DFT results

crystal; symmetry; system; functional; result
Hf2Sn; I4/mmm, #139; (001)-oriented surface, 9.6 Å film; rev-vdW-DF2; work function 4.05 eV
MgPb2S2Se; P3m1, #156; neutral V_S defect (next to 6 Pb), 24-atom cell, from the pure elements; r2SCAN+rVV10; defect formation energy 2.54 eV
BaIrNiSi2; I-4m2, #119; -; HSE; density of states within about 0.4 eV of the Fermi level 0.423 states/eV per atom
Ti15RhAl8C8; P3m1; -; DFT-LDA; density of states within about 0.4 eV of the Fermi level 0.488 states/eV per atom